Relaxed structures from a DFT study of a neutral O atom on As's site in clean GaAs(001)-β2(2×4)

They can include metastable forms and reference structures, such as a clean host or a free molecule. Learned potentials proposed many of the starting structures, and made any amorphous part.

A slab (As87Ga76H24O, net moment 1 μB), relaxed in r2SCAN+rVV10 with the first 56 atoms held:
188
Lattice="15.9741 0 0 0 15.9741 0 0 0 27.5" pbc="T T F"
H 0.833 0 6
H 3.16 0 6
H 7.154 0 6
H 8.82 0 6
H 11.147 0 6
H 15.141 0 6
H 3.16 3.994 6
H 4.827 3.994 6
H 7.154 3.994 6
H 11.147 3.994 6
H 12.814 3.994 6
H 15.141 3.994 6
H 0.833 7.987 6
H 3.16 7.987 6
H 7.154 7.987 6
H 8.82 7.987 6
H 11.147 7.987 6
H 15.141 7.987 6
H 3.16 11.981 6
H 4.827 11.981 6
H 7.154 11.981 6
H 11.147 11.981 6
H 12.814 11.981 6
H 15.141 11.981 6
As 1.997 0 6.994
As 5.99 0 6.994
As 9.984 0 6.994
As 13.977 0 6.994
As 1.997 3.994 6.994
As 5.99 3.994 6.994
As 9.984 3.994 6.994
As 13.977 3.994 6.994
As 1.997 7.987 6.994
As 5.99 7.987 6.994
As 9.984 7.987 6.994
As 13.977 7.987 6.994
As 1.997 11.981 6.994
As 5.99 11.981 6.994
As 9.984 11.981 6.994
As 13.977 11.981 6.994
Ga 1.997 1.997 8.406
Ga 5.99 1.997 8.406
Ga 9.984 1.997 8.406
Ga 13.977 1.997 8.406
Ga 1.997 5.99 8.406
Ga 5.99 5.99 8.406
Ga 9.984 5.99 8.406
Ga 13.977 5.99 8.406
Ga 1.997 9.984 8.406
Ga 5.99 9.984 8.406
Ga 9.984 9.984 8.406
Ga 13.977 9.984 8.406
Ga 1.997 13.977 8.406
Ga 5.99 13.977 8.406
Ga 9.984 13.977 8.406
Ga 13.977 13.977 8.406
As 0.02 2.022 9.823
As 4.007 1.958 9.83
As 8.014 2.026 9.831
As 12.001 1.953 9.823
As 8.007 5.949 9.816
As 0.02 5.958 9.814
As 4.013 6.021 9.815
As 11.999 6.029 9.814
As 4.012 9.94 9.821
As 11.998 9.941 9.813
As 0.021 10.011 9.813
As 8.008 10.009 9.822
As 0.021 13.955 9.811
As 4.014 14.031 9.816
As 8.006 13.96 9.816
As 11.998 14.027 9.811
Ga 8.056 0.001 11.234
Ga 4.027 3.996 11.204
Ga 12.044 3.995 11.184
Ga 0.056 7.984 11.206
Ga 8.039 7.97 11.207
Ga 0.105 11.985 11.232
Ga 4.047 11.993 11.171
Ga 8.091 11.992 11.238
Ga 12.034 11.987 11.163
Ga 0.052 15.97 11.224
Ga 4.084 0.002 11.298
Ga 0.095 3.994 11.251
Ga 8.113 3.995 11.271
Ga 4.1 7.972 11.273
Ga 12.082 7.985 11.271
Ga 12.087 15.971 11.288
As 6.054 3.994 12.596
As 14.04 4.001 12.608
As 2.067 7.963 12.635
As 10.041 7.963 12.635
As 2.089 12.001 12.619
As 6.053 11.98 12.585
As 10.081 12 12.618
As 14.04 11.993 12.566
As 6.084 0.006 12.692
As 2.059 4.005 12.671
As 10.111 4.005 12.671
As 6.084 7.978 12.685
As 14.071 7.993 12.666
As 2.046 15.965 12.679
As 10.064 15.965 12.68
As 14.071 15.95 12.697
Ga 14.052 2.019 14.042
Ga 2.103 9.999 13.987
Ga 6.065 10.016 14.039
Ga 10.028 9.999 13.986
Ga 14.051 10.038 14.014
Ga 6.065 13.939 14.041
Ga 2.036 2.015 14.08
Ga 6.065 2.041 14.058
Ga 10.096 2.015 14.08
Ga 6.066 5.947 14.056
Ga 2.02 5.988 14.105
Ga 10.112 5.987 14.106
Ga 14.053 5.978 14.054
Ga 2.028 13.942 14.096
Ga 10.105 13.942 14.096
Ga 14.052 13.911 14.074
As 0.122 10.041 15.358
As 4.068 10.033 15.438
As 8.063 10.043 15.437
As 12.009 10.027 15.359
As 4.066 13.921 15.45
As 8.066 13.912 15.449
As 0.038 2.013 15.496
As 12.093 2.002 15.498
As 4.057 2.051 15.457
As 8.075 2.061 15.456
As 4.056 5.937 15.46
As 8.076 5.927 15.46
As 0.015 6.024 15.543
As 12.117 6.03 15.543
As 0.037 13.891 15.542
As 12.096 13.898 15.543
Ga 8.083 7.991 16.74
Ga 4.055 15.971 16.75
Ga 8.078 15.971 16.738
Ga 4.05 7.991 16.752
Ga 12.302 8.13 16.826
Ga 15.807 8.133 16.815
Ga 12.411 3.998 16.912
Ga 15.695 3.999 16.919
Ga 12.307 15.951 16.864
Ga 15.802 15.953 16.853
Ga 4.064 3.992 16.979
Ga 8.07 3.992 16.986
Ga 12.21 11.858 16.96
Ga 15.898 11.861 16.969
Ga 4.119 11.976 16.959
Ga 8.016 11.976 16.967
O 14.051 3.986 17.687
As 1.969 0 18.094
As 6.069 0 18.078
As 10.16 0 18.092
As 1.958 8.001 18.095
As 6.069 7.989 18.076
As 10.171 8.001 18.092
As 1.957 3.992 18.402
As 10.179 3.992 18.404
As 14.058 8.715 18.429
As 2.08 11.969 18.397
As 10.058 11.969 18.399
As 6.066 3.99 18.498
As 14.052 11.244 18.479
As 6.066 11.973 18.506
As 14.059 15.906 18.511
Ga 2.634 6.119 19.445
Ga 9.5 6.119 19.446
Ga 2.669 14.113 19.449
Ga 9.465 14.113 19.45
Ga 2.643 1.871 19.456
Ga 9.491 1.871 19.457
Ga 2.679 9.841 19.467
Ga 9.456 9.842 19.467
Ga 6.068 1.786 19.733
Ga 6.068 6.197 19.726
Ga 6.068 9.764 19.74
Ga 6.068 14.188 19.731
As 4.117 1.257 21.234
As 8.019 1.258 21.236
As 4.113 6.715 21.224
As 8.022 6.715 21.227
As 4.122 14.723 21.238
As 8.014 14.723 21.241
As 4.127 9.222 21.252
As 8.009 9.223 21.254

A slab (As87Ga76H24O, net moment 1 μB), relaxed in r2SCAN+rVV10 with the first 56 atoms held:
188
Lattice="15.9741 0 0 0 15.9741 0 0 0 27.5" pbc="T T F"
H 0.833 0 6
H 3.16 0 6
H 7.154 0 6
H 8.82 0 6
H 11.147 0 6
H 15.141 0 6
H 3.16 3.994 6
H 4.827 3.994 6
H 7.154 3.994 6
H 11.147 3.994 6
H 12.814 3.994 6
H 15.141 3.994 6
H 0.833 7.987 6
H 3.16 7.987 6
H 7.154 7.987 6
H 8.82 7.987 6
H 11.147 7.987 6
H 15.141 7.987 6
H 3.16 11.981 6
H 4.827 11.981 6
H 7.154 11.981 6
H 11.147 11.981 6
H 12.814 11.981 6
H 15.141 11.981 6
As 1.997 0 6.994
As 5.99 0 6.994
As 9.984 0 6.994
As 13.977 0 6.994
As 1.997 3.994 6.994
As 5.99 3.994 6.994
As 9.984 3.994 6.994
As 13.977 3.994 6.994
As 1.997 7.987 6.994
As 5.99 7.987 6.994
As 9.984 7.987 6.994
As 13.977 7.987 6.994
As 1.997 11.981 6.994
As 5.99 11.981 6.994
As 9.984 11.981 6.994
As 13.977 11.981 6.994
Ga 1.997 1.997 8.406
Ga 5.99 1.997 8.406
Ga 9.984 1.997 8.406
Ga 13.977 1.997 8.406
Ga 1.997 5.99 8.406
Ga 5.99 5.99 8.406
Ga 9.984 5.99 8.406
Ga 13.977 5.99 8.406
Ga 1.997 9.984 8.406
Ga 5.99 9.984 8.406
Ga 9.984 9.984 8.406
Ga 13.977 9.984 8.406
Ga 1.997 13.977 8.406
Ga 5.99 13.977 8.406
Ga 9.984 13.977 8.406
Ga 13.977 13.977 8.406
As 0.02 2.011 9.823
As 8.013 2.02 9.822
As 11.991 1.976 9.842
As 0.02 5.953 9.81
As 4.019 6.023 9.811
As 8.004 5.957 9.805
As 11.996 6.031 9.813
As 4.009 9.935 9.83
As 11.999 9.936 9.822
As 0.02 9.992 9.825
As 8.012 10.027 9.813
As 0.02 13.942 9.809
As 4.013 14.027 9.803
As 8.004 13.954 9.802
As 12 14.031 9.807
As 4.021 1.982 9.851
Ga 0.102 3.989 11.241
Ga 4.08 4.035 11.242
Ga 8.104 3.994 11.243
Ga 12.002 4.027 11.225
Ga 0.05 7.959 11.228
Ga 8.045 7.991 11.18
Ga 0.099 11.973 11.236
Ga 4.025 11.997 11.169
Ga 8.101 12.004 11.241
Ga 12.044 11.991 11.16
Ga 0.051 15.955 11.221
Ga 8.05 15.96 11.213
Ga 12.089 0.002 11.284
Ga 4.09 7.956 11.28
Ga 12.095 7.971 11.283
Ga 4.096 15.967 11.278
As 2.083 4.004 12.647
As 14.035 3.991 12.588
As 10.033 7.981 12.62
As 2.072 11.997 12.638
As 6.042 11.998 12.556
As 10.098 12.035 12.619
As 14.04 11.985 12.578
As 2.062 15.925 12.649
As 10.049 15.953 12.649
As 6.088 0.004 12.676
As 6.13 4.037 12.668
As 10.024 4.071 12.716
As 2.065 7.93 12.656
As 14.067 7.945 12.702
As 6.101 7.994 12.657
As 14.072 15.94 12.695
Ga 2.105 1.988 13.998
Ga 10.018 2.01 14.01
Ga 14.052 2.022 14.023
Ga 2.095 9.978 13.986
Ga 6.055 10.035 13.988
Ga 10.029 10.021 13.951
Ga 14.045 10.015 14.01
Ga 6.064 13.939 14.024
Ga 6.089 2.023 14.06
Ga 2.063 5.943 14.134
Ga 13.997 5.91 14.094
Ga 6.345 6.04 14.111
Ga 2.003 13.942 14.126
Ga 14.053 13.908 14.087
Ga 10.13 13.967 14.121
Ga 9.859 6.076 14.175
O 8.083 6.393 15.009
As 12 9.992 15.344
As 0.122 2.023 15.367
As 4.079 2.012 15.438
As 12.011 2.002 15.366
As 4.198 5.891 15.431
As 0.112 10.004 15.358
As 4.074 9.992 15.412
As 8.049 9.989 15.366
As 4.067 13.896 15.438
As 8.066 13.867 15.427
As 8.07 2.018 15.471
As 0 5.926 15.589
As 12.004 5.932 15.574
As 0.004 13.918 15.601
As 12.128 13.928 15.594
Ga 8.043 7.767 16.395
Ga 4.052 7.936 16.716
Ga 4.061 15.938 16.746
Ga 8.081 15.915 16.745
Ga 12.295 0.092 16.836
Ga 15.805 0.099 16.82
Ga 12.276 8.064 16.799
Ga 15.789 8.076 16.808
Ga 12.211 11.825 16.944
Ga 4.123 11.933 16.923
Ga 8.02 11.91 16.914
Ga 12.201 3.845 16.959
Ga 15.9 3.85 16.979
Ga 4.158 3.947 16.962
Ga 8.02 3.934 17.025
Ga 15.888 11.826 16.97
As 6.136 7.823 17.927
As 10.049 7.859 17.868
As 1.962 7.948 18.064
As 1.966 15.944 18.084
As 6.068 15.913 18.087
As 10.163 15.915 18.094
As 10.053 11.89 18.346
As 14.055 0.701 18.432
As 2.098 3.93 18.379
As 10.093 3.875 18.427
As 14.025 8.663 18.414
As 2.086 11.917 18.364
As 6.081 11.902 18.449
As 14.049 3.228 18.479
As 6.066 3.871 18.549
As 14.038 11.189 18.474
Ga 9.421 9.715 19.3
Ga 9.467 6.044 19.355
Ga 2.687 6.078 19.402
Ga 2.731 9.791 19.405
Ga 9.466 14.026 19.424
Ga 2.656 14.058 19.418
Ga 2.688 1.797 19.475
Ga 9.472 1.771 19.498
Ga 6.184 9.65 19.583
Ga 6.103 6.107 19.676
Ga 6.062 14.101 19.714
Ga 6.054 1.679 19.794
As 4.259 9.17 21.125
As 4.175 6.671 21.167
As 8.055 6.651 21.176
As 8.077 9.147 21.173
As 4.101 14.605 21.226
As 8.011 14.607 21.224
As 4.095 1.135 21.284
As 8.006 1.143 21.276

A slab (As87Ga76H24O, net moment 1 μB), relaxed in r2SCAN+rVV10 with the first 56 atoms held:
188
Lattice="15.9741 0 0 0 15.9741 0 0 0 27.5" pbc="T T F"
H 0.833 0 6
H 3.16 0 6
H 7.154 0 6
H 8.82 0 6
H 11.147 0 6
H 15.141 0 6
H 3.16 3.994 6
H 4.827 3.994 6
H 7.154 3.994 6
H 11.147 3.994 6
H 12.814 3.994 6
H 15.141 3.994 6
H 0.833 7.987 6
H 3.16 7.987 6
H 7.154 7.987 6
H 8.82 7.987 6
H 11.147 7.987 6
H 15.141 7.987 6
H 3.16 11.981 6
H 4.827 11.981 6
H 7.154 11.981 6
H 11.147 11.981 6
H 12.814 11.981 6
H 15.141 11.981 6
As 1.997 0 6.994
As 5.99 0 6.994
As 9.984 0 6.994
As 13.977 0 6.994
As 1.997 3.994 6.994
As 5.99 3.994 6.994
As 9.984 3.994 6.994
As 13.977 3.994 6.994
As 1.997 7.987 6.994
As 5.99 7.987 6.994
As 9.984 7.987 6.994
As 13.977 7.987 6.994
As 1.997 11.981 6.994
As 5.99 11.981 6.994
As 9.984 11.981 6.994
As 13.977 11.981 6.994
Ga 1.997 1.997 8.406
Ga 5.99 1.997 8.406
Ga 9.984 1.997 8.406
Ga 13.977 1.997 8.406
Ga 1.997 5.99 8.406
Ga 5.99 5.99 8.406
Ga 9.984 5.99 8.406
Ga 13.977 5.99 8.406
Ga 1.997 9.984 8.406
Ga 5.99 9.984 8.406
Ga 9.984 9.984 8.406
Ga 13.977 9.984 8.406
Ga 1.997 13.977 8.406
Ga 5.99 13.977 8.406
Ga 9.984 13.977 8.406
Ga 13.977 13.977 8.406
As 0.019 2.023 9.82
As 4.014 1.973 9.837
As 8.014 2.02 9.821
As 11.994 1.976 9.834
As 0.02 5.968 9.808
As 4.019 6.037 9.811
As 8.004 5.961 9.807
As 11.995 6.044 9.814
As 4.019 9.919 9.846
As 11.992 9.923 9.835
As 0.02 10.007 9.821
As 8.013 10.009 9.825
As 8.004 13.942 9.8
As 0.02 13.951 9.807
As 4.013 14.014 9.8
As 12.002 14.025 9.803
Ga 0.098 4.006 11.235
Ga 4.052 4.032 11.205
Ga 8.103 3.998 11.239
Ga 12.012 4.033 11.203
Ga 0.05 7.979 11.22
Ga 8.047 7.977 11.214
Ga 0.104 11.986 11.235
Ga 4.037 11.988 11.174
Ga 8.105 11.992 11.243
Ga 12.043 11.986 11.159
Ga 0.049 15.967 11.214
Ga 8.049 15.954 11.199
Ga 12.097 0 11.269
Ga 4.129 7.943 11.326
Ga 12.06 7.96 11.325
Ga 4.082 15.959 11.262
As 2.075 4.028 12.636
As 6.088 4.013 12.608
As 14.034 4.019 12.58
As 2.078 12.014 12.633
As 6.054 11.976 12.569
As 10.101 12.019 12.623
As 14.044 12.003 12.575
As 2.056 15.941 12.642
As 10.057 15.935 12.623
As 6.077 15.953 12.646
As 10.047 4.072 12.684
As 6.145 7.931 12.749
As 9.995 7.921 12.711
As 2.066 7.958 12.653
As 14.067 7.976 12.7
As 14.073 15.958 12.689
Ga 10.035 2.006 13.944
Ga 2.092 2.01 13.98
Ga 6.054 2.01 13.989
Ga 14.049 2.048 14.007
Ga 2.104 10.005 13.99
Ga 6.079 10.021 14.024
Ga 10.032 10.012 13.975
Ga 14.053 10.043 14.017
Ga 6.067 13.934 14.019
Ga 14.003 5.945 14.082
Ga 2.037 5.974 14.118
Ga 14.059 13.928 14.081
Ga 2.005 13.96 14.12
Ga 10.138 13.964 14.109
Ga 6.323 5.896 14.177
Ga 9.834 5.963 14.287
As 12.006 2.042 15.339
O 8.021 5.685 15.269
As 4.069 2.05 15.407
As 0.114 2.053 15.357
As 8.056 2.083 15.353
As 4.153 5.938 15.419
As 0.123 10.041 15.363
As 4.081 10.04 15.423
As 12.013 10.025 15.357
As 8.071 10.068 15.413
As 4.069 13.924 15.433
As 8.075 13.94 15.416
As 12.035 5.965 15.582
As 15.966 5.959 15.585
As 0.009 13.946 15.597
As 12.134 13.949 15.585
Ga 7.989 4.187 16.634
Ga 8.128 7.905 16.562
Ga 4.054 0.007 16.715
Ga 8.087 0.043 16.684
Ga 4.078 7.984 16.714
Ga 12.308 0.129 16.793
Ga 15.807 0.129 16.81
Ga 12.309 8.101 16.807
Ga 15.809 8.111 16.806
Ga 12.204 3.885 16.941
Ga 4.104 4.003 16.916
Ga 4.134 11.983 16.945
Ga 8.034 12.003 16.946
Ga 15.874 3.882 16.965
Ga 12.22 11.862 16.96
Ga 15.901 11.865 16.98
As 6.083 0.011 18.021
As 10.168 0.04 18.031
As 6.139 7.962 17.971
As 10.152 7.998 18.005
As 1.97 0.022 18.074
As 1.983 8.002 18.055
As 9.97 4.057 18.191
As 6.119 4.046 18.342
As 14.048 0.716 18.415
As 2.073 3.993 18.359
As 14.058 8.693 18.42
As 2.098 11.98 18.391
As 10.068 11.989 18.377
As 14.029 3.241 18.474
As 14.054 11.22 18.483
As 6.091 11.989 18.481
Ga 9.413 1.928 19.317
Ga 2.697 1.877 19.423
Ga 2.684 6.131 19.395
Ga 9.469 6.143 19.368
Ga 2.716 9.84 19.426
Ga 9.474 9.838 19.406
Ga 2.694 14.137 19.426
Ga 9.493 14.155 19.408
Ga 6.118 1.836 19.619
Ga 6.104 6.198 19.645
Ga 6.149 9.749 19.656
Ga 6.107 14.219 19.696
As 4.189 1.309 21.182
As 8.037 1.325 21.164
As 4.17 6.702 21.166
As 8.039 6.713 21.182
As 4.202 9.204 21.173
As 8.049 9.218 21.21
As 4.166 14.771 21.199
As 8.05 14.789 21.199

A slab (As87Ga76H24O, net moment 1 μB), relaxed in r2SCAN+rVV10 with the first 56 atoms held:
188
Lattice="15.9741 0 0 0 15.9741 0 0 0 27.5" pbc="T T F"
H 0.833 0 6
H 3.16 0 6
H 7.154 0 6
H 8.82 0 6
H 11.147 0 6
H 15.141 0 6
H 3.16 3.994 6
H 4.827 3.994 6
H 7.154 3.994 6
H 11.147 3.994 6
H 12.814 3.994 6
H 15.141 3.994 6
H 0.833 7.987 6
H 3.16 7.987 6
H 7.154 7.987 6
H 8.82 7.987 6
H 11.147 7.987 6
H 15.141 7.987 6
H 3.16 11.981 6
H 4.827 11.981 6
H 7.154 11.981 6
H 11.147 11.981 6
H 12.814 11.981 6
H 15.141 11.981 6
As 1.997 0 6.994
As 5.99 0 6.994
As 9.984 0 6.994
As 13.977 0 6.994
As 1.997 3.994 6.994
As 5.99 3.994 6.994
As 9.984 3.994 6.994
As 13.977 3.994 6.994
As 1.997 7.987 6.994
As 5.99 7.987 6.994
As 9.984 7.987 6.994
As 13.977 7.987 6.994
As 1.997 11.981 6.994
As 5.99 11.981 6.994
As 9.984 11.981 6.994
As 13.977 11.981 6.994
Ga 1.997 1.997 8.406
Ga 5.99 1.997 8.406
Ga 9.984 1.997 8.406
Ga 13.977 1.997 8.406
Ga 1.997 5.99 8.406
Ga 5.99 5.99 8.406
Ga 9.984 5.99 8.406
Ga 13.977 5.99 8.406
Ga 1.997 9.984 8.406
Ga 5.99 9.984 8.406
Ga 9.984 9.984 8.406
Ga 13.977 9.984 8.406
Ga 1.997 13.977 8.406
Ga 5.99 13.977 8.406
Ga 9.984 13.977 8.406
Ga 13.977 13.977 8.406
As 4.006 1.948 9.823
As 12.002 1.945 9.818
As 0.02 2.03 9.82
As 8.013 2.016 9.824
As 8.003 5.943 9.792
As 0.021 5.981 9.816
As 4.016 6.039 9.807
As 11.998 6.041 9.811
As 11.998 9.945 9.824
As 0.02 10.019 9.822
As 4.011 9.953 9.831
As 8.014 10.014 9.826
As 0.02 13.959 9.813
As 4.028 13.995 9.829
As 8.005 13.951 9.802
As 11.989 13.998 9.832
Ga 0.052 0.003 11.221
Ga 0.099 4.011 11.236
Ga 4.026 4.006 11.168
Ga 8.101 3.997 11.241
Ga 12.043 3.998 11.16
Ga 0.05 8.003 11.23
Ga 8.047 7.952 11.18
Ga 0.102 11.994 11.244
Ga 4.078 11.972 11.238
Ga 8.107 12.006 11.243
Ga 11.997 11.96 11.227
Ga 8.05 15.955 11.214
Ga 4.086 7.988 11.275
Ga 12.093 7.993 11.282
Ga 4.096 15.953 11.279
Ga 12.089 15.96 11.283
As 2.074 4.042 12.635
As 6.043 3.974 12.556
As 10.097 4.005 12.62
As 14.039 4.027 12.578
As 10.035 7.928 12.623
As 6.097 7.967 12.648
As 2.084 12.035 12.649
As 14.033 12.022 12.59
As 10.05 15.925 12.65
As 2.066 7.981 12.658
As 14.064 7.992 12.704
As 6.128 11.94 12.661
As 10.022 11.956 12.723
As 2.062 15.955 12.65
As 6.089 15.961 12.677
As 14.073 15.971 12.695
Ga 2.098 2.029 13.985
Ga 6.064 2.03 14.025
Ga 10.037 2.001 13.981
Ga 14.053 2.062 14.013
Ga 6.057 5.934 13.988
Ga 2.161 10.028 14.001
Ga 13.997 10.061 14.021
Ga 2.005 5.992 14.121
Ga 10.122 5.952 14.092
Ga 14.046 5.956 14.085
Ga 6.33 9.927 14.093
Ga 9.783 9.889 14.053
Ga 6.092 13.945 14.062
Ga 2.013 13.983 14.139
Ga 14.052 13.951 14.098
Ga 10.112 13.959 14.15
O 8.061 9.575 14.973
As 11.884 10.053 15.35
As 0.119 2.07 15.361
As 4.071 2.072 15.423
As 8.063 2.105 15.411
As 12.015 2.052 15.358
As 4.072 5.976 15.426
As 8.052 5.989 15.382
As 0.125 10.06 15.35
As 4.21 10.078 15.418
As 4.078 13.957 15.455
As 8.073 13.951 15.491
As 0.003 5.979 15.589
As 12.113 5.988 15.58
As 0.008 13.966 15.606
As 12.124 13.978 15.604
Ga 8.039 8.226 16.386
Ga 4.062 0.038 16.747
Ga 8.081 0.065 16.747
Ga 4.055 8.038 16.716
Ga 12.297 0.151 16.835
Ga 15.808 0.15 16.819
Ga 12.277 8.149 16.792
Ga 15.799 8.136 16.799
Ga 12.216 3.901 16.947
Ga 4.126 4.029 16.922
Ga 8.023 4.057 16.914
Ga 15.891 3.901 16.968
Ga 12.195 11.885 16.959
Ga 15.898 11.878 16.975
Ga 4.16 12.018 16.966
Ga 8.025 12.045 17.054
As 6.137 8.158 17.927
As 10.043 8.155 17.863
As 1.968 0.058 18.086
As 6.069 0.069 18.089
As 10.162 0.092 18.095
As 1.966 8.054 18.063
As 10.058 4.064 18.346
As 14.06 0.741 18.433
As 2.088 4.029 18.363
As 6.083 4.054 18.449
As 14.033 8.71 18.402
As 2.096 12.016 18.38
As 10.105 12.081 18.444
As 14.048 3.267 18.479
As 14.039 11.232 18.463
As 6.063 12.086 18.561
Ga 9.44 6.263 19.265
Ga 2.676 1.913 19.448
Ga 2.714 6.179 19.374
Ga 2.707 9.891 19.432
Ga 9.449 9.932 19.388
Ga 2.67 14.172 19.447
Ga 9.449 1.952 19.454
Ga 9.492 14.209 19.476
Ga 6.188 6.312 19.565
Ga 6.063 1.864 19.734
Ga 6.102 9.853 19.697
Ga 6.056 14.288 19.782
As 4.254 6.772 21.099
As 8.088 6.799 21.147
As 4.183 9.271 21.192
As 8.049 9.295 21.202
As 4.11 1.342 21.253
As 8.005 1.348 21.25
As 4.087 14.811 21.262
As 8.015 14.812 21.26

A slab (As87Ga76H24O, net moment 1 μB), relaxed in r2SCAN+rVV10 with the first 56 atoms held:
188
Lattice="15.9741 0 0 0 15.9741 0 0 0 27.5" pbc="T T F"
H 0.833 0 6
H 3.16 0 6
H 7.154 0 6
H 8.82 0 6
H 11.147 0 6
H 15.141 0 6
H 3.16 3.994 6
H 4.827 3.994 6
H 7.154 3.994 6
H 11.147 3.994 6
H 12.814 3.994 6
H 15.141 3.994 6
H 0.833 7.987 6
H 3.16 7.987 6
H 7.154 7.987 6
H 8.82 7.987 6
H 11.147 7.987 6
H 15.141 7.987 6
H 3.16 11.981 6
H 4.827 11.981 6
H 7.154 11.981 6
H 11.147 11.981 6
H 12.814 11.981 6
H 15.141 11.981 6
As 1.997 0 6.994
As 5.99 0 6.994
As 9.984 0 6.994
As 13.977 0 6.994
As 1.997 3.994 6.994
As 5.99 3.994 6.994
As 9.984 3.994 6.994
As 13.977 3.994 6.994
As 1.997 7.987 6.994
As 5.99 7.987 6.994
As 9.984 7.987 6.994
As 13.977 7.987 6.994
As 1.997 11.981 6.994
As 5.99 11.981 6.994
As 9.984 11.981 6.994
As 13.977 11.981 6.994
Ga 1.997 1.997 8.406
Ga 5.99 1.997 8.406
Ga 9.984 1.997 8.406
Ga 13.977 1.997 8.406
Ga 1.997 5.99 8.406
Ga 5.99 5.99 8.406
Ga 9.984 5.99 8.406
Ga 13.977 5.99 8.406
Ga 1.997 9.984 8.406
Ga 5.99 9.984 8.406
Ga 9.984 9.984 8.406
Ga 13.977 9.984 8.406
Ga 1.997 13.977 8.406
Ga 5.99 13.977 8.406
Ga 9.984 13.977 8.406
Ga 13.977 13.977 8.406
As 0.02 2.018 9.817
As 4.005 1.964 9.82
As 8.014 2.03 9.821
As 12.003 1.953 9.814
As 0.02 5.962 9.812
As 8.004 5.961 9.805
As 4.027 6.056 9.826
As 11.988 6.057 9.828
As 4.012 9.937 9.831
As 11.996 9.93 9.825
As 0.019 10 9.82
As 8.013 10.008 9.828
As 0.019 13.943 9.812
As 4.019 14.007 9.811
As 8.005 13.954 9.797
As 11.994 14.003 9.82
Ga 0.104 3.995 11.236
Ga 4.04 4.016 11.176
Ga 8.106 4.009 11.245
Ga 12.043 4.003 11.161
Ga 0.049 7.977 11.225
Ga 8.049 7.964 11.216
Ga 0.097 11.972 11.239
Ga 4.044 11.976 11.191
Ga 8.104 12.006 11.231
Ga 12.015 11.957 11.194
Ga 0.048 15.962 11.214
Ga 8.05 15.965 11.198
Ga 4.132 8 11.328
Ga 12.048 8.005 11.336
Ga 4.082 15.963 11.259
Ga 12.098 15.964 11.268
As 6.075 0.016 12.643
As 2.08 4.023 12.634
As 6.057 3.997 12.573
As 10.102 4.023 12.625
As 14.044 4.004 12.576
As 2.078 12.006 12.636
As 6.079 11.973 12.584
As 14.031 11.987 12.581
As 2.057 15.939 12.64
As 10.058 15.949 12.621
As 2.068 7.946 12.655
As 9.983 7.999 12.732
As 14.062 7.954 12.703
As 10.053 11.976 12.669
As 14.073 15.949 12.69
As 6.15 8.031 12.753
Ga 2.1 2.008 13.981
Ga 6.068 2.032 14.021
Ga 10.045 2.008 13.972
Ga 14.058 2.038 14.01
Ga 6.086 5.943 14.036
Ga 2.144 9.992 13.983
Ga 13.994 10.018 14.011
Ga 6.053 13.96 13.981
Ga 14.055 5.919 14.094
Ga 2.013 5.96 14.132
Ga 10.124 5.955 14.125
Ga 9.735 10.041 14.149
Ga 6.322 10.092 14.143
Ga 14.049 13.917 14.08
Ga 2.002 13.958 14.115
Ga 10.13 13.967 14.08
O 8.011 10.398 15.146
As 0.117 10.027 15.34
As 0.124 2.038 15.36
As 4.073 2.038 15.42
As 8.072 2.01 15.404
As 12.02 2.021 15.354
As 4.08 5.915 15.442
As 8.077 5.853 15.446
As 4.178 10.02 15.402
As 11.892 9.997 15.35
As 4.068 13.912 15.418
As 8.058 13.889 15.359
As 0.012 5.94 15.602
As 12.128 5.939 15.597
As 0.004 13.934 15.587
As 12.118 13.926 15.574
Ga 8.143 7.973 16.638
Ga 7.988 11.775 16.605
Ga 4.089 7.978 16.716
Ga 8.089 15.92 16.687
Ga 4.056 15.96 16.713
Ga 12.312 0.095 16.797
Ga 15.811 0.111 16.807
Ga 12.302 8.096 16.805
Ga 15.818 8.107 16.798
Ga 12.199 11.821 16.934
Ga 4.106 11.949 16.91
Ga 12.219 3.847 16.969
Ga 8.033 3.922 16.965
Ga 15.903 3.855 16.983
Ga 4.136 3.967 16.953
Ga 15.883 11.847 16.954
As 1.989 7.991 18.049
As 6.13 7.97 18.001
As 10.171 15.935 18.034
As 6.084 15.951 18.022
As 10.18 7.953 18.056
As 1.973 15.97 18.072
As 9.958 11.858 18.177
As 6.122 11.882 18.328
As 14.056 0.686 18.418
As 10.068 3.929 18.394
As 2.099 3.955 18.397
As 14.059 8.694 18.402
As 2.076 11.942 18.352
As 14.058 3.212 18.488
As 6.087 3.942 18.499
As 14.037 11.216 18.46
Ga 9.428 14.012 19.279
Ga 9.478 1.783 19.446
Ga 2.686 6.122 19.403
Ga 9.5 6.093 19.421
Ga 2.702 9.829 19.424
Ga 9.44 9.798 19.396
Ga 2.678 14.08 19.386
Ga 2.714 1.818 19.46
Ga 6.119 14.099 19.592
Ga 6.107 1.716 19.721
Ga 6.124 6.182 19.679
Ga 6.1 9.739 19.664
As 8.044 14.587 21.134
As 4.173 1.145 21.226
As 8.042 1.121 21.227
As 4.16 6.729 21.175
As 8.04 6.706 21.209
As 4.169 9.232 21.198
As 8.024 9.214 21.212
As 4.182 14.609 21.151
